Calculated properties

| formula | symmetry | system | method | result |
|---|---|---|---|---|
| cubic Ni4N | - | -2.4% biaxial strain in the (001) plane | PBEsol | wavenumber of the lowest-lying optical phonon at the Brillouin zone centre (negative if imaginary) -127.7 cm-1 |
| Zn2SCl2 | #164 | - | LDA | wavenumber of the lowest-lying optical phonon at the Brillouin zone centre (negative if imaginary) 79.26 cm-1 |
| IrCo2GeSi2 | #99 | - | PBEsol | wavenumber of the lowest-lying optical phonon at the Brillouin zone centre (negative if imaginary) 35.15 cm-1 |
| ZnGa4P4S | #160 | +0.5% biaxial strain in the (11-20) plane | r2SCAN | wavenumber of the lowest-lying optical phonon at the Brillouin zone centre (negative if imaginary) 57.58 cm-1; relative permittivity ε_r (electronic contribution, averaged over directions) 8.560; isotropically averaged refractive index n(λ → ∞) 2.926 |
| Ti2PdAl3 | #166 | - | HSE12s | wavenumber of the lowest-lying optical phonon at the Brillouin zone centre (negative if imaginary) 113.1 cm-1 |
| TaPt2 | #71 | +1.2% shear strain between [100] and [010] | PET-MAD-S 1.6 (machine-learned potential) | wavenumber of the lowest-lying optical phonon at the Brillouin zone centre (negative if imaginary) 101.4 cm-1 |
| BI3 | #176 | at 2 GPa | PET-OMat-S+D3(BJ) (machine-learned potential) | wavenumber of the lowest-lying optical phonon at the Brillouin zone centre (negative if imaginary) 33.33 cm-1 |
| Ge2SnS2Te | #156 | - | r2SCAN | wavenumber of the lowest-lying optical phonon at the Brillouin zone centre (negative if imaginary) 47.20 cm-1 |
| TiAu2 | #129 | - | PET-MAD-S 1.6 (machine-learned potential) | wavenumber of the lowest-lying optical phonon at the Brillouin zone centre (negative if imaginary) 69.21 cm-1 |
| Be2SnSiAs4 | I-4 | - | r2SCAN | wavenumber of the lowest-lying optical phonon at the Brillouin zone centre (negative if imaginary) 100.8 cm-1 |
| In3Al2P4Sb | Imm2 | +1.6% uniaxial strain along [100] | r2SCAN | wavenumber of the lowest-lying optical phonon at the Brillouin zone centre (negative if imaginary) 47.03 cm-1 |
| WMoPt2 | #123 | - | HSE06 | wavenumber of the lowest-lying optical phonon at the Brillouin zone centre (negative if imaginary) 92.56 cm-1 |